Q: What does HSE06 give for Pt on the Si site in 4H-SiC (4H polytype, charge -1, spin 3/2, on the hexagonal site of Si, about C3v symmetry, nucleus: Si with 4 C at 1.87 to 1.89 Å, 6.19 Å from the atom with the most spin, mean of 3 alike) (remark: the isotropic part lacks core polarization)?
A: The ²⁹Si isotropic hyperfine coupling constant is -2.34 MHz and the b(²⁹Si) (A∥ = a + 2b) is -0.18 MHz.

Q: What does HSE06 give for an interstitial Rh atom in Si-I (charge +1, spin 1, about Td symmetry, nucleus: Si with 4 Si at 2.35 Å, 5.93 Å from the atom with the most spin, mean of 12 alike) (remark: the isotropic part lacks core polarization)?
A: The ²⁹Si isotropic hyperfine coupling constant is -0.82 MHz and the b(²⁹Si) (A∥ = a + 2b) is -0.37 MHz.

Q: What does PBEsol on HSE06 geometries give for Zr on the Si site paired with S on the O site in low quartz (SiO<sub>2</sub>) (charge -1, spin 1/2, about C1 symmetry, nucleus: Si with 4 O at 1.60 to 1.62 Å, 5.05 Å from the atom with the most spin) (remark: the isotropic part lacks core polarization)?
A: The ²⁹Si isotropic hyperfine coupling constant is -21.8 MHz and the b(²⁹Si) (A∥ = a + 2b) is -0.57 MHz.

Task: estimate the PBEsol on HSE06 geometries result for an O antisite on the N site paired with Al on the Si site in Si<sub>2</sub>N<sub>2</sub>O in Cmc2<sub>1</sub>, #36 (charge +1, spin 1/2, about C1 symmetry, nucleus: Si with 1 O at 1.60 Å and 3 N at 1.70 to 1.76 Å, 1.76 Å from the atom with the most spin) (remark: the isotropic part lacks core polarization).
Answer: ²⁹Si isotropic hyperfine coupling constant 14.0 MHz and b(²⁹Si) (A∥ = a + 2b) -0.11 MHz

Q: What does r²SCAN on HSE06 geometries give for an interstitial Rh atom in β-Si<sub>3</sub>N<sub>4</sub> in P6<sub>3</sub>/m, #176 (charge -2, spin 1/2, about C3h symmetry, nucleus: Si with 4 N at 1.72 to 1.74 Å, 6.05 Å from the atom with the most spin, mean of 6 alike) (remark: this charge is never the stable one; the isotropic part lacks core polarization)?
A: The ²⁹Si isotropic hyperfine coupling constant is -3.20 MHz and the b(²⁹Si) (A∥ = a + 2b) is -0.04 MHz.